Calculated properties

Crystal	System	Functional	Remark	Result
the aqueous cleavage of the Si-Si bond of SiF-Si at a corner of a ten-atom cage cut from silicon and capped with H, as on a (111) face (a cluster model of silicon) by water	3 further explicit waters, in pure water, associative path	ωB97M-V/SMD//B3LYP-D4	this method missed its lab check; a lower path may exist	Gibbs energy barrier at 25 °C (largest rise from the reactants or any minimum reached first) 101.6 kJ/mol; log10 of the Eyring rate per bond in s⁻¹ (25 °C, in pure water) -5.0
the aqueous cleavage of the Si-Si bond of SiH2(OH)-SiH(SiH3)2 (a cluster model of silicon) by F⁻	3 further explicit waters, etchant at 1 mol/L, associative path	ωB97M-V/SMD//B3LYP-D4	this method missed its lab check	Gibbs energy barrier at 25 °C (largest rise from the reactants or any minimum reached first) 35.8 kJ/mol; log10 of the Eyring rate per bond in s⁻¹ (25 °C, 1 mol/L of etchant) 6.5; log10 of the second-order Eyring rate constant per bond in L mol⁻¹ s⁻¹ (25 °C, dilute limit) 6.5